Calculated properties

Within PBEsol+D3, Ag<sub>3</sub>AsS<sub>4</sub> (space group Pmn2<sub>1</sub>, orthorhombic) is found to have a calculated band gap of 0.4 eV. Fe5Co4Pt (space group P4/mmm) (+2.4% uniaxial strain along [001]) was studied in PBEsol, where its mean transverse strain equals -0.992 %. Within r²SCAN, TiS<sub>2</sub> (space group C2/m, monoclinic) is found to have a calculated band gap of 0.6 eV. In the lab, TiS2 (C6 (CdI2 type), P-3m1) shows an optical gap of 0.7 eV (298 K, near-stoichiometric, slightly Ti-rich). Within LAK, Ca<sub>2</sub>RuBiO<sub>6</sub> (space group C2/m, monoclinic) is found to have a magnetic moment of 0.3 μB/atom.